Simulation summary

## ordered Si1.5Ge1.5N4 (Pm, monoclinic), (001) plane strained biaxially by -2.25%
DFT-PBEsol results
elastic strain energy: 14.90 meV atom⁻¹
mean in-plane stress (negative in compression): -9.537 GPa

## hafnium titanium tantalum silicide (Hf2TiTaSi4) (Pmmm, orthorhombic), at a pressure of 12 GPa
SCAN results
D(E) averaged from about 0.2 eV below to about 0.2 eV above EF: 0.436 states/eV per atom

## intermetallic NiZnSn2 (P-3m1, trigonal)
DFT-PBE results
min. optical phonon freq. at Γ (imag. as negative): 110.3 1/cm

## tin silicide (SnSi2) (C2/m, monoclinic)
MACE-MPA-0 (machine-learned potential) results
mean atomic volume: 24.9 Å³ per atom